First-principles data

We ran r²SCAN on a neutral vacancy on the F sublattice in AlCa<sub>2</sub>F<sub>7</sub> (Pnma, no. 62) (F-rich growth conditions, 4c site at fractional coordinates (0.1, 0.25, 0.63)) and found that its formation energy E<sub>f</sub> is 6.98 eV.

When a neutral vacancy on the La sublattice in rhombohedral NiLaO<sub>3</sub> (at the La-rich extreme) is calculated with r2SCAN+U, the formation energy E<sub>f</sub> is 12.42 eV.

We ran r²SCAN on a neutral In vacancy in Pt3In7 (Im-3m) (site 16f at 0.16 0.16 0.16, In-rich) and found that its formation energy E<sub>f</sub> is 1.67 eV.

We ran r²SCAN on a neutral vacancy on the N sublattice in Hf<sub>3</sub>Sc<sub>2</sub>N<sub>4</sub> (P-3m1, no. 164) (N-rich growth conditions, 2c site at fractional coordinates (0, 0, 0.3)) and found that its formation energy E<sub>f</sub> is 4.39 eV.

When a neutral Nb vacancy in Sr2DyNbO6 (P21/c) (Nb-rich) is calculated with r²SCAN, the formation energy E<sub>f</sub> is 16.80 eV.

When a neutral O vacancy in alpha-SrSiO3 (C2/c) (site 8f at 0.11 0.31 0.75, O-rich) is calculated with r²SCAN, the formation energy E<sub>f</sub> is 5.84 eV.

We ran r²SCAN on a neutral Ge vacancy in Y6Ge3SeS2 (C2/m) (site 4i at 0.33 0 0.67, Ge-rich) and found that its formation energy E<sub>f</sub> is 2.08 eV.

We ran r2SCAN+U on a neutral vacancy on the Ba sublattice in hexagonal perovskite Ir<sub>2</sub>NiBa<sub>3</sub>O<sub>9</sub> (2b position, fractional coordinates (0, 0, 0.25), barium-rich conditions) and found that its formation energy E<sub>f</sub> is 7.17 eV.

We ran r²SCAN on a neutral Al vacancy in Al2Ge2O7 (C2/c) (Al-rich) and found that its formation energy E<sub>f</sub> is 13.74 eV.

We ran r²SCAN on a neutral vacancy on the F sublattice in YSeO<sub>3</sub>F (P2<sub>1</sub>/m, no. 11) (at the F-rich extreme) and found that its formation energy E<sub>f</sub> is 6.83 eV.

When a neutral Co vacancy in CoNiSi4 (P4/mmm) (Co-rich) is calculated with r²SCAN, the formation energy E<sub>f</sub> is 2.88 eV.

When a neutral vacancy on the In sublattice in Al<sub>3</sub>InSb<sub>4</sub> (P-43m, no. 215) (at the In-rich extreme) is calculated with r2SCAN+rVV10, the formation energy E<sub>f</sub> is 3.02 eV.

We ran r²SCAN on a neutral O vacancy in Zn(OH)2 (P212121) (site 4a at 0.12 0.62 0.58, O-rich) and found that its formation energy E<sub>f</sub> is 3.66 eV.

We ran r²SCAN on a neutral vacancy on the vanadium sublattice in VTiN<sub>2</sub> (P4/mmm, no. 123) (at the V-rich extreme) and found that its formation energy E<sub>f</sub> is 1.89 eV.

We ran r2SCAN+rVV10 on a neutral Cd vacancy in HgCd4Se5 (R3m) (site 3a at 0 0 0.4, Cd-rich) and found that its formation energy E<sub>f</sub> is 3.19 eV.

When a neutral Ni vacancy in ilmenite NiTiO3 (R-3) (Ni-rich) is calculated with r2SCAN+U, the formation energy E<sub>f</sub> is 5.02 eV.

We ran r2SCAN+rVV10 on a neutral vacancy on the H sublattice in C<sub>7</sub>H<sub>8</sub>O<sub>2</sub>S (P2<sub>1</sub>/c, no. 14) (in the hydrogen-rich limit, 4e position at fractional coordinates 0.14, 0.16, 0.13) and found that its formation energy E<sub>f</sub> is 2.27 eV.

We ran r²SCAN on a neutral vacancy on the B sublattice in Ir<sub>3</sub>ZrB<sub>4</sub> (P6<sub>3</sub>/m, no. 176) (2b position, fractional coordinates (0, 0, 0), boron-rich conditions) and found that its formation energy E<sub>f</sub> is -0.25 eV.

When a neutral vacancy on the Si sublattice in low cordierite Al<sub>4</sub>Mg<sub>2</sub>Si<sub>5</sub>O<sub>18</sub> (Wyckoff 4a, (x, y, z) = (0, 0, 0.25), Si-rich chemical potentials) is calculated with r²SCAN, the formation energy E<sub>f</sub> is 14.51 eV.

When a neutral Co vacancy in MoCoB (Pnma) (Co-rich) is calculated with r²SCAN, the formation energy E<sub>f</sub> is 2.13 eV.

We ran r²SCAN on a neutral vacancy on the Tb sublattice in InAu<sub>2</sub>Tb<sub>2</sub> (P4/mbm, no. 127) (at the Tb-rich extreme) and found that its formation energy E<sub>f</sub> is 3.14 eV.

We ran r²SCAN on a neutral vacancy on the Si sublattice in V<sub>2</sub>Nb<sub>4</sub>Si<sub>5</sub> (Ibam, no. 72) (under Si-rich conditions, 8j site with fractional coordinates 0.08, 0.57, 0) and found that its formation energy E<sub>f</sub> is 2.33 eV.

When a neutral vacancy on the Si sublattice in PtHfSi (Pnma, no. 62) (at the Si-rich extreme) is calculated with r²SCAN, the formation energy E<sub>f</sub> is 2.68 eV.

When a neutral Mg vacancy in orthorhombic MgGeN2 (Pna21) (Mg-rich) is calculated with r²SCAN, the formation energy E<sub>f</sub> is 6.96 eV.

When a neutral Ge vacancy in alpha-PbO2-type GeO2 (Pbcn) (Ge-rich) is calculated with r²SCAN, the formation energy E<sub>f</sub> is 11.57 eV.

When a neutral vacancy on the Y sublattice in CrB-type yttrium monosilicide (Cmcm, no. 63) (at the Y-rich extreme) is calculated with r²SCAN, the formation energy E<sub>f</sub> is 3.43 eV.

When a neutral vacancy on the C sublattice in η-carbide Co<sub>6</sub>Mo<sub>6</sub>C (at the C-rich extreme) is calculated with r²SCAN, the formation energy E<sub>f</sub> is 2.31 eV.

When a neutral vacancy on the C sublattice in hafnium indium carbide MAX phase (at the C-rich extreme) is calculated with r²SCAN, the formation energy E<sub>f</sub> is 3.89 eV.

When a neutral Co vacancy in MnCoGe (Pnma) (Co-rich) is calculated with r²SCAN, the formation energy E<sub>f</sub> is 0.89 eV.

We ran r²SCAN on a neutral vacancy on the Ti sublattice in TiZrN<sub>2</sub> (P4/mmm, no. 123) (at the Ti-rich extreme) and found that its formation energy E<sub>f</sub> is 2.05 eV.

When a neutral vacancy on the Ta sublattice in RuTaSi (Ima2, no. 46) (4b position, fractional coordinates (0.25, 0.22, 0.36), tantalum-rich conditions) is calculated with r²SCAN, the formation energy E<sub>f</sub> is 1.25 eV.

When a neutral Sc vacancy in ScHf3C2S2 (P3m1) (Sc-rich) is calculated with r²SCAN, the formation energy E<sub>f</sub> is 4.43 eV.